Computed values

Y4Mg3S9 in I4_1/amd / r²SCAN / density: 3.12 g/cm³ / energy above competing phases: 55 meV/atom / cohesive energy: 5.09 eV/atom
Ba3Ge4Se in Pnma / r2SCAN+rVV10 / density: 5.14 g/cm³ / energy above competing phases: 34 meV/atom / cohesive energy: 4.27 eV/atom
Ta2VSnC2S2 in R-3m / r²SCAN / density: 8.54 g/cm³ / energy above competing phases: 164 meV/atom / cohesive energy: 6.30 eV/atom / states at Fermi level: 0.39 per eV per atom
Ta4V3WSi16 in P222 / r²SCAN / density: 7.60 g/cm³ / energy above competing phases: 69 meV/atom / states at Fermi level: 0.28 per eV per atom
BaSc3HfGeN3 in Cmcm / r²SCAN / density: 6.01 g/cm³ / energy above competing phases: 89 meV/atom / cohesive energy: 5.92 eV/atom / states at Fermi level: 0.24 per eV per atom
UZrC2 in I41/amd / r²SCAN / density: 10.23 g/cm³ / energy above competing phases: 22 meV/atom / cohesive energy: 7.22 eV/atom / states at Fermi level: 0.57 per eV per atom
TlBO2 in P-1 / r²SCAN / density: 6.06 g/cm³ / energy above competing phases: 33 meV/atom / cohesive energy: 5.43 eV/atom
TlGa2AlAs4 in I-4 / r²SCAN / density: 5.69 g/cm³ / energy above competing phases: 41 meV/atom / cohesive energy: 3.21 eV/atom
BiGeSe2I in P6_3mc / r2SCAN+D4 / density: 6.31 g/cm³ / energy above competing phases: 55 meV/atom
Mg2Ti3Fe2 in I4/mmm / r²SCAN / density: 4.33 g/cm³ / energy above competing phases: 74 meV/atom / cohesive energy: 3.89 eV/atom / states at Fermi level: 0.60 per eV per atom
Mn11ScGe11O33(BO3) in P1 / r2SCANh / density: 4.85 g/cm³ / energy above competing phases: 22 meV/atom
Mg3SeS2 in Immm / r2SCAN+rVV10 / density: 3.25 g/cm³ / energy above competing phases: 11 meV/atom / cohesive energy: 4.00 eV/atom
Zr2Ti6N8Te in Cmmm / r²SCAN / density: 5.12 g/cm³ / energy above competing phases: 103 meV/atom / cohesive energy: 6.46 eV/atom / states at Fermi level: 0.27 per eV per atom
CuFe3O6 in R3 / r2SCAN+U / density: 5.46 g/cm³ / energy above competing phases: 21 meV/atom
Sr2Al2Ge2Te in R-3m / r²SCAN / density: 4.43 g/cm³ / energy above competing phases: 46 meV/atom / cohesive energy: 3.86 eV/atom
Na2Mg5HfTa4Ru4 in P4mm / r²SCAN / density: 7.78 g/cm³ / energy above competing phases: 47 meV/atom / cohesive energy: 4.89 eV/atom / states at Fermi level: 0.43 per eV per atom
Ga3AsS3 in Cc / r2SCAN+rVV10 / density: 4.08 g/cm³ / energy above competing phases: 14 meV/atom / cohesive energy: 3.75 eV/atom
Sr2Ca3O(O2)4 in C2/m / r²SCAN / density: 3.88 g/cm³ / energy above competing phases: 58 meV/atom / cohesive energy: 4.76 eV/atom
LiBa2Sr4CuZnSc4O10Te4 in C222 / r²SCAN / density: 5.41 g/cm³ / energy above competing phases: 37 meV/atom / cohesive energy: 5.41 eV/atom
NiFeTe in R3m / r²SCAN / density: 7.92 g/cm³ / energy above competing phases: 186 meV/atom / cohesive energy: 3.83 eV/atom / states at Fermi level: 0.52 per eV per atom
In2Te2Se in Imm2 / r2SCAN+rVV10 / density: 5.54 g/cm³ / energy above competing phases: 16 meV/atom / cohesive energy: 3.09 eV/atom
CsHgCl3 in P3_2 / r2SCAN+rVV10 / density: 4.74 g/cm³ / energy above competing phases: -10 meV/atom / cohesive energy: 2.59 eV/atom
Be4PTe2I in I-42m / r2SCAN+rVV10 / density: 4.43 g/cm³ / energy above competing phases: 61 meV/atom / cohesive energy: 3.59 eV/atom
CuTcO4 in P3_121 / r2SCAN+U+rVV10 / density: 4.15 g/cm³ / energy above competing phases: 41 meV/atom